{"compound": "ordered KNa0.5Li0.5S", "space_group": "P-4m2", "method": "DFT (LDA)", "calculated direct band gap [eV]": 2.930}
{"compound": "In2Ge2O7", "space_group": "Fd-3m", "method": "DFT-HSE06", "calculated direct band gap [eV]": 3.154, "experiment": "In2Ge2O7 (C2/m): band gap 4.43 eV"}